Q: What does r2SCAN give for Ti2Nb4C3S3 (C2/c)?
A: The single-crystal elastic constant C46 is 0.3 GPa.

Task: estimate the r2SCAN result for monoclinic Sn4Au2Ag (C2/m).
Answer: single-crystal elastic constant C11 109 GPa, single-crystal elastic constant C12 49.1 GPa, single-crystal elastic constant C13 44.6 GPa, single-crystal elastic constant C22 83.5 GPa, single-crystal elastic constant C23 49.2 GPa and single-crystal elastic constant C33 83.1 GPa